| compound | symmetry | case | theory | total energy per atom referenced to zero strain [meV/atom] | mean in-plane stress (negative in compression) [GPa] |
|---|---|---|---|---|---|
| dhcp Al | P63/mmc | +3% biaxial strain in the (0001) plane, other dimensions held | CHGNet 0.3.0 (machine-learned potential) | 7.745 | 2.370 |